First-principles data

Task: estimate the HSEsol+SOC result for orthorhombic ordered CsLi2P0.5Sb0.5 [Pmm2].
Answer: bulk modulus 20 GPa

Task: estimate the GGA-PBEsol result for orthorhombic SrCuZn2In [Imm2].
Answer: lowest optical phonon at the zone centre (negative if imaginary) 82.55 cm⁻¹, electron-phonon coupling constant λ 0.468 and electrons' mean free path at 300 K 7.549 nm

Task: estimate the SevenNet-0 (machine-learned potential) result for rhombohedral BaIrCl6 [R-3m].
Answer: lowest optical phonon at the zone centre (negative if imaginary) 27.60 cm⁻¹

Task: estimate the HISS result for monoclinic ordered In0.75Ga0.25Te0.5Se0.25S0.25 [Cm].
Answer: calculated band gap 1.50 eV